Simulation summary

## MgZn4Se3Te2 [Cm], +2% biaxial strain in the (001) plane
DFT (r2SCAN) results
longest center-to-vertex distance in the Zn coordination polyhedron: 2.682 Å
out-of-plane strain ε⊥ for the (001) orientation: -1.961 %

## ordered Mg₀.₅Cd₀.₅S₀.₂₅Se₀.₇₅ [#156], +1% (112̄0) biaxial strain
r²SCAN+D4 results
relative permittivity εr (electronic contribution, averaged over directions): 5.004
direction-averaged n(0): 2.237

## Na₂Cu₂ZrSe₄ [#12]
hybrid DFT (HSE06) results
me*: 0.38 m_e

## MgTiSiO₅ [#9]
DFT (r2SCAN) results
calculated Eg (direct): 3.485 eV

## VPt₃ [#221], ε_[001] = -1.5%, uniaxial
hybrid DFT (HSE06) results
frequency of the lowest Γ-point optical mode (negative values denote imaginary frequencies): 121.1 cm-1

## NaSnGaF₆ [#143], fixed InSnGaF₆ cell
rVV10 results
mean nearest-neighbor separation: 2.036 Å
average of the 6 shortest interatomic distances from the Na site: 2.595 Å

## Ag₃TiAl₄ [#123], fixed Ag₃CoAl₄ cell
LDA (VWN) results
mean density of states in a window of roughly ±0.2 eV centred on EF: 0.322 states/eV per atom

## CsLi2TeBr [I4mm]
DFT (PBEsol) results
me*: 0.34 m_e